First-principles data

We ran RPBE//r²SCAN+rVV10 on the removal of one surface atom as SiF(g) on initially bare Si(100), with buckled dimers (p(2×2)), after adsorbing 1.7 F per nm² (1.18 nm² cell) (remark: not checked against measurements; an upper bound) and found that its removal energy (at the easiest site found, with any ligands taken from the surface) is 5.00 eV.